First-principles data

compound  case  method  remark  result
a-InGaO (In:Ga = 2:1)  In atom (bonded to 5 O; 3.94 Å from the defect) at an O vacancy holding one H (charge +1; as H on metal; the missing O was bonded to 2 In and 1 Ga; nearest metals In at 1.9 Å, Ga at 2.0 Å, In at 2.5 Å, In at 3.4 Å and In at 3.4 Å)  r²SCAN  not checked against measurements; a learned potential made the glass; without the cell's charged background, about 0.2 eV higher per unit of positive charge; with the core hole its sign may differ  initial-state In 1s core-level binding energy shift relative to the In average in the defect-free film -0.23 eV; In 1s binding energy shift without final-state effects, relative to the same atom in the absence of the defect 0.09 eV
amorphous multicomponent oxide with In, Ga and Zn cations in a mole ratio of 4:1:1  In atom (bonded to 5 O; to 4 O without the defect; 3.97 Å from the defect) at an O vacancy with one H 2.5 Å away (charge -1; as H on metal; the missing O was bonded to 4 In; the metals nearest to the vacant site are In at 1.9 Å, In at 2.0 Å, In at 2.0 Å, In at 2.4 Å and In at 3.7 Å)  r²SCAN  not checked against measurements; a learned potential made the glass; the structure isn't a minimum in HSE06; it may ionize in a larger cell; metals trap two of the electrons, and in HSE06 such forms are almost never as stable as charge +1; includes a lasting rearrangement of the glass; without the cell's charged background, about 0.2 eV higher per unit of positive charge; with the core hole its sign may differ  initial-state In 1s core-level binding energy shift relative to the In average in the defect-free film 0.04 eV; In 1s binding energy shift without final-state effects, relative to the same atom in the absence of the defect 0.08 eV
amorphous multicomponent oxide with In, Ga and Zn cations in a mole ratio of 3:2:1  In atom (bonded to 6 O; to 5 O without the defect; 3.88 Å from the defect) at an O vacancy (charge 0; the missing O was bonded to 2 In and 1 Ga; nearest metals In at 1.5 Å, In at 1.8 Å, Ga at 2.2 Å, In at 3.6 Å and Ga at 3.7 Å)  r²SCAN  not checked against measurements; a learned potential made the glass; the structure isn't a minimum in HSE06; with the core hole its sign may differ  initial-state In 1s core-level binding energy shift relative to the In average in the defect-free film 0.10 eV; In 1s binding energy shift without final-state effects, relative to the same atom in the absence of the defect 0.05 eV
a-InGaO (In:Ga = 1:1)  In atom (with a share of the trapped electrons; neighbours O at 2.12, 2.16, 2.19, 2.34 and 2.38 Å; nearest metal In at 2.77 Å; 2.69 Å from the defect) at interstitial H (charge -1; as a hydroxyl; nearest metals Ga at 2.5 Å, In at 2.5 Å, In at 2.7 Å, In at 2.7 Å and In at 2.8 Å)  r²SCAN  not checked against measurements; a learned potential made the glass; it may ionize in a larger cell; metals trap two of the electrons, and in HSE06 such forms are almost never as stable as charge +1; includes a lasting rearrangement of the glass; without the cell's charged background, about 0.2 eV higher per unit of positive charge; with the core hole its sign may differ  initial-state In 1s core-level binding energy shift relative to the In average in the defect-free film 0.41 eV; In 1s binding energy shift without final-state effects, relative to the same atom in the absence of the defect 0.39 eV
a-InZnO (In:Zn = 5:1)  In atom (bonded to 6 O; 3.76 Å from the defect) at an O vacancy holding one H (charge -1; as H on metal; the missing O was bonded to 4 In; nearest metals In at 2.0 Å, In at 2.2 Å, In at 2.3 Å, In at 2.4 Å and Zn at 3.3 Å)  r²SCAN  not checked against measurements; a learned potential made the glass; it may ionize in a larger cell; metals trap two of the electrons, and in HSE06 such forms are almost never as stable as charge +1; without the cell's charged background, about 0.2 eV higher per unit of positive charge; with the core hole its sign may differ  initial-state In 1s core-level binding energy shift relative to the In average in the defect-free film -0.22 eV; In 1s binding energy shift without final-state effects, relative to the same atom in the absence of the defect -0.09 eV
non-crystalline In2O3  In atom (bonded to 5 O; to 6 O without the defect; 2.83 Å from the defect) at interstitial H (charge +1; as a hydroxyl; nearest metals In at 2.5 Å, In at 2.6 Å, In at 2.7 Å, In at 2.8 Å and In at 3.0 Å)  r²SCAN  not checked against measurements; a learned potential made the glass; without the cell's charged background, about 0.2 eV higher per unit of positive charge; with the core hole its sign may differ  initial-state In 1s core-level binding energy shift relative to the In average in the defect-free film 0.19 eV; In 1s binding energy shift without final-state effects, relative to the same atom in the absence of the defect 0.06 eV
amorphous multicomponent oxide with In, Ga and Zn cations in a mole ratio of 3:1:1  In atom (bonded to 5 O; 3.61 Å from the defect) at interstitial H (charge +1; as a hydroxyl; nearest metals Ga at 2.4 Å, Zn at 2.4 Å, Zn at 2.7 Å, In at 3.0 Å and In at 3.2 Å)  r²SCAN  not checked against measurements; a learned potential made the glass; without the cell's charged background, about 0.2 eV higher per unit of positive charge; with the core hole its sign may differ  initial-state In 1s core-level binding energy shift relative to the In average in the defect-free film 0.54 eV; In 1s binding energy shift without final-state effects, relative to the same atom in the absence of the defect 0.07 eV
a-InZnO (In:Zn = 1:2)  In atom (bonded to 5 O; 2.64 Å from the defect) at an O vacancy holding two H (charge +2; as one H on metal and a hydroxyl; the missing O was bonded to 2 In and 2 Zn; nearest metals Zn at 1.9 Å, In at 2.4 Å, Zn at 2.7 Å, In at 2.7 Å and Zn at 3.1 Å)  r²SCAN  not checked against measurements; a learned potential made the glass; without the cell's charged background, about 0.2 eV higher per unit of positive charge; with the core hole its sign may differ  initial-state In 1s core-level binding energy shift relative to the In average in the defect-free film 0.38 eV; In 1s binding energy shift without final-state effects, relative to the same atom in the absence of the defect 0.25 eV
amorphous In-Ga-Zn oxide (In:Ga:Zn = 5:1:6)  In atom (bonded to 7 O; 3.86 Å from the defect) at interstitial H (charge +1; as a hydroxyl; nearest metals Zn at 2.2 Å, In at 2.5 Å, Zn at 2.5 Å, In at 2.5 Å and In at 2.6 Å)  r²SCAN  not checked against measurements; a learned potential made the glass; without the cell's charged background, about 0.2 eV higher per unit of positive charge; with the core hole its sign may differ  initial-state In 1s core-level binding energy shift relative to the In average in the defect-free film 0.45 eV; In 1s binding energy shift without final-state effects, relative to the same atom in the absence of the defect 0.01 eV
a-InZnO (In:Zn = 2:1)  In atom (bonded to 6 O; 2.74 Å from the defect) at interstitial H (charge +1; as a hydroxyl; nearest metals Zn at 2.4 Å, Zn at 2.6 Å, In at 2.7 Å, In at 2.9 Å and In at 2.9 Å)  r²SCAN  not checked against measurements; a learned potential made the glass; without the cell's charged background, about 0.2 eV higher per unit of positive charge; with the core hole its sign may differ  initial-state In 1s core-level binding energy shift relative to the In average in the defect-free film -0.14 eV; In 1s binding energy shift without final-state effects, relative to the same atom in the absence of the defect 0.26 eV
a-InGaO (In:Ga = 3:1)  In atom (neighbours O at 2.10, 2.13, 2.21, 2.24, 2.26 and 2.28 Å; nearest metal In at 3.12 Å), defect-free, melt-quenched sample 5  r²SCAN  not checked against measurements; a learned potential made the glass  initial-state In 1s core-level binding energy shift relative to the In average in the defect-free film 0.04 eV
low-density amorphous InGaZnO4 (4.75 g/cm³)  In atom (with a share of the trapped electrons; neighbours O at 2.14, 2.16 and 2.18 Å; nearest metal In at 2.96 Å; 3.56 Å from the defect) at interstitial H (charge -1; as a hydroxyl; nearest metals In at 2.5 Å, Zn at 2.7 Å, Zn at 2.7 Å, In at 3.6 Å and Ga at 3.6 Å)  r²SCAN  not checked against measurements; a learned potential made the glass; metals trap two of the electrons, and in HSE06 such forms are almost never as stable as charge +1; without the cell's charged background, about 0.2 eV higher per unit of positive charge; with the core hole its sign may differ  initial-state In 1s core-level binding energy shift relative to the In average in the defect-free film 0.23 eV; In 1s binding energy shift without final-state effects, relative to the same atom in the absence of the defect 0.32 eV